DFT results

| formula | system | theory | result |
|---|---|---|---|
| wurtzite AlN with In on 8.33% of the cation sites and Gd on 8.33% of the cation sites | stress-free, one quasi-random Al40In4Gd4N48 cell | r2SCAN+rVV10 | Bader charge of Al (average) 2.49 e; Bader charge of In (average) 1.54 e; Bader charge of Gd (average) 1.85 e; Bader charge of N (average) -2.36 e |
| AlN with dual cation substitution by Mg (16.7%) and Zr (16.7%) in the layered-hexagonal (h-BN-type) phase, layers held planar | in-plane lattice fixed to that of wurtzite (0001) at -2% biaxial strain, one Al32Mg8Zr8N48 special quasirandom structure | r2SCAN+rVV10 | Bader charge of Al (average) 2.52 e; Bader charge of Mg (average) 1.69 e; Bader charge of Zr (average) 2.27 e; Bader charge of N (average) -2.34 e |
| rock salt AlN with Zn on 12.5% of the cation sites and W on 4.17% of the cation sites | stress-free, one quasi-random Al40Zn6W2N48 cell | r2SCAN+rVV10 | Bader charge of Al (average) 2.54 e; Bader charge of Zn (average) 1.22 e; Bader charge of W (average) 2.66 e; Bader charge of N (average) -2.38 e |
| AlN with dual cation substitution by Zn (8.33%) and Ti (8.33%) in the layered-hexagonal (h-BN-type) phase, layers held planar | in-plane lattice fixed to that of wurtzite (0001) at +2% biaxial strain, one Al40Zn4Ti4N48 special quasirandom structure | r2SCAN+rVV10 | Bader charge of Al (average) 2.53 e; Bader charge of Zn (average) 1.14 e; Bader charge of Ti (average) 2.06 e; Bader charge of N (average) -2.37 e |